With SevenNet-l3i5 (machine-learned potential), we obtain for LaScPd5PtSi in Cm (remark: doubtful: the cell and its end members may not have kept one structure) an enthalpy of mixing ΔH_mix from the Cm end members La2Pd5PtSi and Sc2Pd5PtSi of 21.17 meV/atom.